DFT results

[PBE] trigonal ordered Ta0.5Nb0.5N (P-3m1, #164), +2.4% (0001) biaxial strain: density of states N(E) averaged over approximately E_F ± 0.2 eV = 0.241 states/eV per atom, energy difference ΔE with respect to the unstrained lattice = 26.58 meV per atom, average of the two in-plane principal stresses (tension taken as positive) = 15.79 GPa
[AM05] orthorhombic Fe2Mn (Fmmm, #69): density of states N(E) averaged over approximately E_F ± 0.2 eV = 1.175 states/eV per atom, Fermi-surface average of v_F = 2.840 10⁵ m/s, spin polarization near the Fermi level = 49.43 %, maximum spin magnetic moment on a single atom = 2.268 μ_B